First-principles data

| Compound | Space group | Theory | Remark | Result |
|---|---|---|---|---|
| triclinic Lu2NbO5(OH) | P-1 | G0W0 with the Bethe-Salpeter equation (from r²SCAN) | estimated for the indirect exciton, with the direct one at 4.61 eV | computed optical energy gap from BSE on top of G0W0 4.50 eV |
| rhombohedral K4SBr2 | R-3m | G0W0 with the Bethe-Salpeter equation (from r²SCAN) | - | computed optical energy gap from BSE on top of G0W0 3.71 eV; lowest direct excitonic transition energy from G₀W₀ and the Bethe–Salpeter equation 3.73 eV; computed binding energy of the exciton associated with the optical gap 0.62 eV |
| cubic Cs2KYBr6 | Fm-3m | G0W0 with the Bethe-Salpeter equation (from r²SCAN) | - | computed optical energy gap from BSE on top of G0W0 5.74 eV; lowest direct excitonic transition energy from G₀W₀ and the Bethe–Salpeter equation 5.74 eV; computed binding energy of the exciton associated with the optical gap 1.42 eV |
| calcite-type GaBO3 | - | G0W0 with the Bethe-Salpeter equation (from r²SCAN) | - | computed optical energy gap from BSE on top of G0W0 6.75 eV; lowest direct excitonic transition energy from G₀W₀ and the Bethe–Salpeter equation 6.75 eV; computed binding energy of the exciton associated with the optical gap 0.51 eV |